DFT results

amorphous Ta3N5, reaction Ta-N + H2 → Ta-H + H-N of one molecule with one Ta-N bond, at one 2.15 Å bond picked as typical, with the attacked Ta bonded to 6 N, and the leaving N to 4 Ta at angles of 77°, 103° and 163° to the bond, at the transition state | r²SCAN+rVV10 (remark: a learned potential made the glass; the attacked bond doesn't fully break) | imaginary-mode wavenumber with the rest of the host held rigid 589 1/cm | distance between the attacked Ta and the leaving N 2.22 angstrom | d(Ta–H) between the attacked atom and the attacking atom from the molecule 1.90 angstrom | distance between the molecule's attacking and transferred hydrogen atoms 0.88 angstrom | separation between the departing nitrogen and the hydrogen being transferred 1.52 angstrom